crystal  symmetry  functional  G_Hill [GPa]  VRH Young's modulus [GPa]  maximum zone-centre vibrational frequency of the computational cell [1/cm]  ν (Hill average)  polycrystalline longitudinal sound velocity [km/s]  aggregate shear-wave velocity VS [km/s]
Cd₄Mg₂Se₅Te  Cm  PET-OMat-S (machine-learned potential)  15.00  40.26  278.4  0.342  3.647  1.785